DFT results

FeCr3Mo2 in R-3m, no. 166, P = 4 GPa
functional: PBEsol
mean atomic volume: 12 Å³/atom

Mg3CdHg2Se2Te4 in P1
functional: r2SCAN+D3(BJ)
mean atomic volume: 31 Å³/atom

CdBe5Te6 in P31m, no. 157
functional: PET-OMat-S (machine-learned potential)
mean atomic volume: 25 Å³/atom

Hf2Zr2P in P-3m1
functional: r2SCAN+rVV10
mean atomic volume: 21 Å³/atom